With r²SCAN+rVV10, we obtain for the reaction Ga(NH3)* + 3 F* → Ga vacancy + GaF3(NH3)(g) at a top Ga atom (originally bonded to 5 F) on GaF3 (amorphous) (1.39 nm^2 surface supercell) (remark: not checked against measurements; one site of one small amorphous model) a desorption energy of the volatile etch product of 3.07 eV.
With RPBE//r²SCAN+rVV10, we obtain for the reaction Zr(CF3COO)4* → Zr(CF3COO)4(g) at the added Zr atom (originally bonded to 6 F) on β-phase ZrF4(100) with a single added ZrF4 unit (1.54 nm^2 surface supercell) (remark: not checked against measurements; a state may be metastable) a desorption energy of the volatile etch product of -0.27 eV.
With r²SCAN+rVV10, we obtain for the reaction Al(SCH3)3* → Al vacancy + Al(SCH3)3(g) at a top Al atom (originally bonded to 6 F) on 6-fold site of α-AlF3(01-12) (1.92 nm^2 surface supercell) (remark: not checked against measurements; a state may be metastable) a desorption energy of the volatile etch product of 4.55 eV.